InKMo₂O₈ (P-3m1, no. 164) by PBEsol → ΔH_f -2.01 eV per atom
Nb3Si (I-4) by PBEsol → computed band gap 0.00 eV [experiment: Nb3Si (phase not stated): band gap 0 eV (a metal, no gap)]
As₆Cu₄N₁₂O (I-43m, no. 217), under an applied pressure of 12 GPa by PBEsol+DMFT → largest long-lived d-shell local moment in the paramagnetic state 0.895 μ_B, max. d-shell μ_inst 0.963 μ_B
NaRhS₂ (R3m, no. 160) by HSE06 → computed direct band gap 2.179 eV, m_h* (harmonic average over directions) 1.537 m_0